Computed values

Compound & System & Theory & Remark & Result \\
\hline
gadolinium- and titanium-doped Pca2_1 Hf0.5Zr0.5O2 with the two dopants on 12.5% and 6.25% of the cation sites respectively and 3.12% of the O sites vacant for charge compensation & zero external stress, single Hf13Zr13Gd4Ti2O62 SQS cell, lowest-lying free (unconstrained) switching path found, 32-f.u. cell & HSE06 on r2SCAN+rVV10 geometries & the polar phase is strongly distorted; 4f levels left out & computed band gap (at the transition state) 4.74 eV \\
isolated neutral Be–Si atom pair & spin treatment: unrestricted, state: lowest found & scalar-relativistic CCSD(T) & unlike r2SCAN's & number of unpaired electrons (nα − nβ) at r = 1.2 Å 0.00 \\
O interstitial in an Pt(111)/amorphous HfO2/Pt(111) stack & distance to the outermost electrode plane 1.7 Å, interface 1, sheet density 9.9×10¹³ cm⁻² & DFT (PBEsol) & one site in one model; the defect moves or rebonds away from this site & defect-induced gain in Bader electrons of the electrode -0.85; oxygen Bader charge -1.13 e \\
amorphous InGaZnO4 (cooled at 3 K/ps) & O atom (bonded to 2 In and 2 Ga at 1.85 to 2.52 Å), defect-free, quenched sample 4 & LAK on r2SCAN geometries & such values missed their lab check; a learned potential made the glass; the sign means little, as η is near 1 & ¹⁷O quadrupole coupling constant (C_Q) -2.02 MHz \\
5-atom Ag cluster on TiN(111) terminated by a complete F layer at the positions of the next N layer & lowest-lying isomer found, unreacted with the support & DFT (PBEsol) & the same calculation in r2SCAN+rVV10 missed its lab check; a larger cell may hold a lower, longer shape; an idealized termination & energy per atom to break the cluster up completely into isolated adatoms on the surface 1.45 eV; binding energy of one atom to the rest of the adsorbed cluster, relative to an isolated adatom (positive if bound) 1.86 eV; formation energy per atom with respect to bulk metal 1.60 eV; mean adsorption energy per atom relative to free atoms (positive = exothermic) 1.49 eV; E_3 + E_2 − EN (adsorbed clusters, N the total number of atoms) 1.93 eV \\
gaseous RhH(SiHCl2)(acac) & acac: acetylacetonate & ωB97X-D3(BJ) & - & dipole moment 2.33 D \\
amorphous oxide with a metal composition of In:Ga:Zn = 2:2:1 & In atom (bonded to 5 O; 3.38 Å from the defect) at interstitial H (charge +1; as a hydroxyl; nearest metals Ga at 2.2 Å, Ga at 2.5 Å, Ga at 2.7 Å, In at 2.8 Å and Ga at 3.3 Å) & r2SCAN meta-GGA & such values missed their lab check, which had only other elements; a learned potential made the glass & C_Q (e²qQ/h) of ¹¹⁵In -389 MHz; η (EFG) 0.83 \\
aluminum replacing one host atom in the outermost plane of the copper (110) surface & - & BEEF-vdW on rescaled rev-vdW-DF2 geometries & the same calculation in rev-vdW-DF2 missed its lab check on pure metals & ΔE_sub (Al from Al(s), Cu to Cu(s)) -0.51 eV; energy change on moving the impurity to this site from an equivalent site 3.7 Å below the surface 0.13 eV \\